First-principles data

[r²SCAN+rVV10//rev-vdW-DF2] CH₃C(O)NC on the (111) surface of iridium (remark: the same calculation in rev-vdW-DF2 missed its lab check): formation energy (against CH4(g), NH3(g), H2O(g) and H2(g)) = 3.69 eV
[r2SCAN] In-Ga-O in the amorphous phase (In:Ga at. ratio 1:5), In atom (bonded to 5 O; 3.57 Å from the defect) at an O vacancy holding one H (charge +1; as H on metal; the missing O was bonded to 1 In and 3 Ga; nearest metals Ga at 2.0 Å, In at 2.3 Å, Ga at 2.4 Å, Ga at 2.9 Å and In at 3.6 Å) (remark: such values missed their lab check, which had only other elements; a learned potential made the glass): quadrupole coupling C_Q of ¹¹⁵In = -150 MHz, field-gradient asymmetry η = 0.55
[rev-vdW-DF2] CH₂CHCHCO on the (0001) surface of ruthenium: zero-point energy change on adsorption = 0.03 eV, net Bader charge on the adsorbate = -0.76 e, work function change on adsorption (one adsorbate per 1.02 nm²) = -0.40 eV, highest harmonic wavenumber of the adsorbate = 3081 cm-1
[r²SCAN on HSE06 geometries] alpha-quartz SiO2 (space group P3221), Al on Si's site next to As on Si's site, charge +1, spin 1/2, about C1 symmetry, nucleus: As with 4 O at 1.65 to 1.68 Å, part of the defect, 4.05 Å from the atom with the most spin (remark: HSE06, which gave the structure, may spread the hole too far; the isotropic part lacks core polarization; in a test radical the isotropic part was over 25% off the all-electron value): isotropic ⁷⁵As hyperfine coupling a = -1.68 MHz, axial ⁷⁵As hyperfine coupling b (A∥ = a + 2b) = 0.12 MHz
[r²SCAN with HSE06 band edges + a polaron self-interaction correction] indium gallium zinc oxide (ZnInGaO₄) (space group R3m, no. 160), Nb incorporated on the Ga sublattice (NbGa), optimal growth conditions for doping, Nb at -2.75 eV and Ga at -0.8 eV on a chemical-potential scale where the pure elements are 0 (remark: not checked against measurements): formation energy with Fermi level at valence band top (charge +1) = -1.53 eV
[PBEsol at r²SCAN's lattice] beta-Ga2O3 (space group C2/m), C on O's site next to interstitial H, charge +1, at a 3-fold site of O, C1 symmetry, local vibrational mode: the 3rd highest of 4, a bend or wag of H across its bond to O: harmonic wavenumber (80-site cell, one k-point) = 1329 cm-1
[ωB97X-D3(BJ)] gaseous Si(NEt2)2, name: bis(diethylamido)silicon: zero-point energy = 7.687 eV
[RPBE//rev-vdW-DF2] an adlayer of chd on Ru/Si-terminated CsCl-type RuSi(110), 1.7 nm² cell, chd: 1,3-cyclohexadiene (remark: not checked against measurements; at best metastable in rev-vdW-DF2; a forced packing, past saturation): mean adsorption energy per adsorbate (negative if bound) (4.1 per nm²) = 1.29 eV
[a collision-limit estimate on PBE0-D3(BJ) with Lindemann falloff] gas-phase reaction CH3N(CH3)CH2CHNCH3 → CH3NCHCH2 + N(CH3)2 (remark: not checked against measurements): log10 of an upper bound on the rate constant in s⁻¹ (300 °C, in 100 Pa of N2) = -3.7
[r²SCAN+rVV10] GaN(0001), with three Cl for every four top Ga atoms, etch step *GaCl + *N + HF(g) + HF(g) → *GaCl-F + *N-H + HF(g) (HF splitting its H-F bond over GaCl and N, with a second HF as the proton's relay), initial d(N–Ga) = 1.93, 1.94, 1.95, 1.98 Å at one N site, 1.05 nm² supercell (remark: other bonds change too; the polar slab has an unscreened field; the product isn't quite the equation's): zero-point correction to the reaction energy (from the separated reactants to the separated products) = 0.12 eV
[HSE06] Sn on Zn's site with added H near the interface of amorphous Al2O3 on amorphous InGaZn4O7, 2.3 Å into the amorphous InGaZn4O7 from interface 1 (remark: one site in one model): net spin moment (charge state +3) = 0.00 μB
[LAK on r²SCAN geometries] amorphous In-Ga-Zn oxide (In:Ga:Zn = 4:2:3), Zn atom (bonded to 3 O; to 4 O without the defect; 2.62 Å from the defect) at an O vacancy (charge 0; the missing O was bonded to 2 In and 2 Zn; nearest metals In at 1.7 Å, In at 2.2 Å, Zn at 2.2 Å, Zn at 2.6 Å and In at 3.4 Å) (remark: such values missed their lab check; a learned potential made the glass): quadrupole coupling C_Q of ⁶⁷Zn = 55.7 MHz
[HSE06 on r²SCAN+rVV10 geometries] Pca2_1 HfO₂ (111) slab in vacuum (2 cation layers), c as polar axis, F⁻ bound to the positive polar surface and F on O sites of the negative one, areal density 1 per 45 Å² each (remark: this method missed its lab check; the k-mesh can miss a band edge): ionisation energy (from the bulk band edge, polarization's positive face) = 8.72 eV, ionisation energy (from the bulk band edge, polarization's negative face) = 8.04 eV
[r²SCAN+rVV10] Si(100)-(2×1):H,OH with one of each on every dimer and all OH along the same edge of the row, C atom (in C2H4; bonded to 2 H and C, and to Si of the surface; one of 2 alike) of reacted C2H4 (inserted into a surface Si-Si bond), surface coverage 0.85 nm⁻² (remark: other products may be lower): bond length C-H = 1.10 Å, bond length C-C = 1.53 Å, bond length C-Si (to the surface) = 1.90 Å, height above the adsorbate-free surface's top heavy atom = 0.0 Å
[r²SCAN+rVV10] 180° domain wall on the (21-30) plane in wurtzite AlN, IDB* with kinks 2.5 u.c. apart, migration step = shift of the existing kinks (remark: not checked against measurements; small changes of the gap are unreliable): computed band gap (of a single domain, on the supercell's k-mesh) = 4.89 eV, computed band gap (with the walls, on the supercell's k-mesh) = 4.77 eV, valence band edge relative to a single domain's = 0.10 eV, conduction band edge relative to a single domain's = -0.02 eV
[optB88-vdW//rev-vdW-DF2] PhMe adsorbed on Mo(110) (remark: the same calculation in rev-vdW-DF2 missed its lab check on binding energies): harmonic free energy of adsorption at 10 Pa (200 °C) = -1.04 eV, harmonic free energy of adsorption at 10 Pa (300 °C) = -0.74 eV, harmonic free energy of adsorption at 10 Pa (400 °C) = -0.45 eV